DFT results

PBEsol gives the (100) surface of Y3CTe (space group Cmcm) (7.6 Å film) a work function of 3.03 eV.

r2SCAN gives the (10-11) surface of AlB2-type HfB2 (space group P6/mmm) (10.6 Å film) a work function of 4.28 eV. As measured, HfB2 (P6/mmm) has a work function of 3.85 eV.

PBEsol predicts that a Cu atom occupying a Nb lattice site in fergusonite GdNbO$_4$ (25% Cu substitution) has a net spin moment of the cell of 26 μB and a largest spin moment on one atom of 6.846 μB.

HISS+SOC gives NiYb (space group Pnma, orthorhombic) a calculated band gap of 0.00 eV.

r2SCAN gives the (110) surface of Sr2Au2Bi (space group Cmmm) (4.5 Å film) a density of states within about 0.2 eV of the Fermi level of 0.271 states/eV per atom.

r2SCAN+SOC predicts that Ag$_4$Cu$_2$Al$_7$In (space group Cm, monoclinic) (widely separated impurity pair) (remark: doubtful: it includes the strain energy of another functional's geometry) has an interaction energy of the pair (negative for attraction) of -0.138 eV.

N12-SX predicts that the (11-20) HgSbP surface (space group P3m1, trigonal) (9.6 Å thick layer) (remark: doubtful: this k-mesh is coarse for a metal) has an ionization potential of 4.16 eV.

EAM (force field) gives Co$_2$Pd$_2$Ni$_5$ (space group C2/m, monoclinic) a shear modulus (Hill average) of 58.80 GPa, a Young's modulus (Hill average) of 157.2 GPa, a Poisson's ratio (Hill average) of 0.336, a longitudinal speed of sound in a polycrystal of 4.978 km/s, a transverse speed of sound in a polycrystal of 2.471 km/s and an elastic Debye temperature of 361.1 K.